{"compound": "4H-silicon carbide", "system": "vanadium substituting for C, 4H polytype, quasi-cubic C site, neutral charge state with 3 unpaired electrons, V relaxed off-site into an interstitial–vacancy-like pair", "method": "PBEsol (partly with r²SCAN force constants) + T-matrix", "remark": "not checked against measurements; leaves out scattering by the defect's spin or reorientation; from a small supercell, whose images affect the defect strongly", "f_res,min from the phonon scattering phase shifts, sharp or broad resonance [THz]": 5.1}